DFT (r2SCAN) run on Sc5SeS5 (C2/m) finished: density of states at the Fermi level = 0.37 per eV per atom
DFT (r2SCAN) run on tetragonal sodium lanthanum tungsten oxide Na5LaW4O16 (I4_1/a, #88) finished: E_hull = 8 meV per atom, cohesive energy (E_coh) = 5.85 eV per atom, ρ = 5.34 g/cm3, ΔHf (incl. SOC) = -2.513 eV per atom
DFT (r2SCAN) run on ScPd2InGa2 (P-3m1) finished: volume = 17.2 Å3/atom
DFT (r2SCAN) run on monoclinic Ba-Au-In compound BaAu2In3 (C2/m, #12) finished: density of states at the Fermi level = 0.37 per eV per atom
DFT (r2SCAN) run on tetragonal Nb-Ni-Os-Sn compound Nb2NiOsSn2 (I-42d, #122) finished: n(Sn 5s) per atom summed over filled states = 1.3, centre of gravity of the occupied Sn 5s states with respect to the top of the valence band = -8.02 eV, n(Sn 5p) per atom summed over filled states = 2.9, centre of gravity of the occupied Sn 5p states with respect to the top of the valence band = -3.02 eV
DFT (r2SCAN) run on rhombohedral Na3Cr3SiS8 (R-3m, #166) finished: net spin moment = 0.00 μ_B/atom
DFT (r2SCAN) run on Ag3Au12Sn (P4/mmm), 119Sn Mössbauer spectrum finished: tin isomer shift referenced to SnO2 or CaSnO3 = 2.23 mm/s, tin quadrupole splitting Δ = -0.21 mm/s, Vzz at the Sn nucleus = 2.51 ×10²¹ V/m², asymmetry parameter of the electric field gradient at Sn = 0.00
DFT (r2SCAN) run on monoclinic strontium zinc neptunium oxide SrZnNpO5 (C2/c, #15) finished: magnitude of the Np spin magnetic moment with spin-orbit coupling = 0.92 Bohr magnetons
DFT (r2SCAN) run on triclinic Ca10(CO3)(PO4)6 (P1, #1) finished: E_hull = 0.0 meV per atom, cohesive energy (E_coh) = 5.92 eV per atom, ρ = 3.16 g/cm3 [measured: Ca10(CO3)(PO4)6 (apatite): density = 3.16 g/cm³ (X-ray density, from lattice parameters)]
DFT (r2SCAN) run on orthorhombic gadolinium cobalt carbide GdCoC2 (Amm2, #38) finished: density of states at the Fermi level = 0.32 per eV per atom
DFT (r2SCAN) run on orthorhombic V-Cr-Pt compound V6CrPt (Amm2, #38) finished: density of states at the Fermi level = 0.70 per eV per atom
r²SCAN shifted to the HSE06 gap run on orthorhombic Ac4O4Se3 (Amm2, #38) finished: long-wavelength refractive index = 2.49, electronic contribution to the dielectric constant = 6.19, n(589 nm) = 3.00, double refraction at long wavelengths = 0.845, birefringence at 589 nm = 1.876, absorption threshold for vertical transitions at α = 1 μm⁻¹ = 2.33 eV
r²SCAN+rVV10 run on orthorhombic indium niobium telluride InNb4Te8 (Imm2, #44) finished: minimum niobium–tellurium bond distance d_min = 2.71 Å, minimum indium–tellurium bond distance d_min = 2.75 Å
DFT (r2SCAN) run on tetragonal Ba-Sr-Zn compound BaSrZn (I4mm, #107) finished: formation energy from the elements = -0.14 eV per atom
hybrid DFT (HSE06) run on tetragonal Sr-Ir-Sn compound SrIr2Sn2 (P4/nmm, #129) finished: calculated electronic band gap = 0.00 eV
DFT (r2SCAN) run on Mg2Cu3Si (P63/mmc) finished: volume-normalized absorption cross section of a small nanosphere in water (400–700 nm) = 13 μm²/μm³, volume-normalized absorption cross section of a small nanosphere in water (700–1350 nm) = 4.7 μm²/μm³